First-principles data

| compound | functional | energy of the lowest non-altermagnetic order relative to the lowest altermagnetic order [meV per magnetic atom] |
|---|---|---|
| rhombohedral perovskite LaCoO₃ | r2SCAN+U | -47.7 |